Computed values

| crystal | symmetry | case | method | remark | surface energy per unit area [J/m^2] |
|---|---|---|---|---|---|
| Y2C electride | R-3m | (11-20) facet, thickness t = 10.7 Å | r²SCAN+rVV10 | doubtful: it includes the strain energy of another functional's geometry | 1.52 |